[r²SCAN] Al4Si3O12(116) (space group I-42d): surface energy σ = 1.67 J/m²
[r²SCAN] SrBi3 (space group Pm-3m): Fermi-surface variation of the superconducting energy gap Δ calculated with r2SCAN = 34 %, ξ_clean (r²SCAN) = 111 nm, λ_L (clean limit, r2SCAN) = 46 nm, λ⟨ω²⟩ (r2SCAN) = 39 meV², r2SCAN logarithmically averaged phonon energy ħω_log = 4.2 meV
[HSE06 with spin-orbit coupling where it matters, over all directions] Al2Si7C7N2 (space group P3m1): conduction-band effective mass = 0.45 mₑ
[r²SCAN] Cs4AuCl3 (space group Im-3m): cell volume per atom = 36.7 Å³ per atom
[PBEsol] Zr2Ru6B (space group Fm-3m): bulk elastic modulus = 257 GPa
[r²SCAN] gallium nitride (space group I432): mass density = 4.01 g/cm3, decomposition energy ΔE_d (compound minus competing phases) = 375 meV atom⁻¹, cohesive energy of the solid = 4.09 eV per atom; vs experiment: GaN (P63mc): density 6.15 g/cm³ (298 K), cohesive energy 203 kcal/mol (heat of atomisation at 298 K)
[r2SCAN, with PBEsol+U's ε∞] FeTi6SbO16 (space group C2/m): wavenumber of the highest vibrational mode at the Brillouin zone center with TO–LO splitting = 804 cm-1
[r²SCAN] La2YC2 (space group P-3m1), spin-orbit: if heavy: r2SCAN square-wire resistivity ρ (w = 8 nm, T = 300 K, any SOC correction included) = 75.6 uOhm cm
[Boltzmann transport with scattering in proportion to the density of states (r2SCAN's bands fitted to HSE06's, with spin-orbit coupling)] Ag2HgSnTe4 (space group I-4): Seebeck coefficient at 300 K and an electron concentration of 10²⁰ cm⁻³ with a scattering rate proportional to the density of states = 47 μV K⁻¹, thermoelectric power for 10²⁰ holes/cm³ at 300 K in the DOS scattering model = 50 μV K⁻¹
[HSE06] MgBe2O3 (space group Pbcn): computed band-gap energy = 6.99 eV
[r²SCAN] ordered Cd0.5Zn0.5SiAs2 (space group I-4): computed Kane energy at the minimum direct band gap = 4.45 eV
[Boltzmann transport with scattering in proportion to the density of states (r2SCAN's bands fitted to HSE06's, with spin-orbit coupling)] Tl3InTe4 (space group I-42m), temperature: 600, bands: hse06, doping: 20: Seebeck coefficient at 600 K and an electron concentration of 10²⁰ cm⁻³ with a scattering rate proportional to the density of states = -59 μV K⁻¹, thermoelectric power for 10²⁰ holes/cm³ at 600 K in the DOS scattering model = 63 μV K⁻¹
[HSE06] BaSr2V2O8 (space group R-3m) (remark: without LO-TO splitting): top zone-centre optical mode = 897 cm-1
[r²SCAN] Sc6N5(10-1) (space group C2/m): surface energy σ = 1.37 J/m²
[r²SCAN] ordered Mg0.5Cd0.5P2 (space group Pc): ΔE_f = -0.34 eV per atom
[r²SCAN] B3O2F5(001) (space group P2_1): surface energy σ = 0.03 J/m²
[r2SCAN+U] NiGeO3 (space group P2_1/c): computed E_g^dir = 2.80 eV
[r2SCAN+rVV10] Li2Mg2S3 (space group R-3m): cell volume per atom = 16.3 Å³ per atom
[r²SCAN] In2Al2Bi3As (space group Cmm2): cell volume per atom = 32.6 Å³ per atom
[linear response in r2SCAN] La3Rh9SiB5 (space group P-6m2), spin-orbit: if heavy: electron-phonon coupling strength = 0.48
[HSE06] CaScTaNbO3N3 (space group R3): computed E_g^dir = 3.35 eV, computed band gap including spin-orbit coupling = 3.19 eV, mass density = 6.20 g/cm3, decomposition energy ΔE_d (compound minus competing phases) = 127 meV atom⁻¹
[r2SCAN+rVV10] LiTaN2 (space group R-3m): computed band-gap energy = 1.45 eV
[r²SCAN] ordered Mg0.5Zn0.5Sb2(110) (space group F222): surface energy σ = 0.44 J/m²
[HSE06] HgGa4As4Te (space group P1): computed E_g^dir = 0.88 eV